Calculated properties

Calculations on Ge₄TeSe₇ (#156) with MACE-MPA-0 (machine-learned potential) (remark: doubtful: the cell and its end members may not have kept one structure) yield a ΔH_mix relative to GeTe₂ (P3̄m1) and GeSe₂ (P3̄m1) of 5.402 meV per atom.